Calculated properties

RPBE gives Ru diffusion along the coincidence interface of Cu(111) with Ru(0001) (domain matching at 13:12 surface unit cells, 16.1° twist, Ru carrying strains of -2.7% and -2.7%) (remark: the same calculation in r2SCAN missed its lab check; an idealized interface) an E(substitutional Ru) − E(most stable Ru state there) of 0.00 eV and a relative energy of the substitutional Ru–vacancy pair on Cu sites, referenced to the most stable Ru state there of 0.76 eV.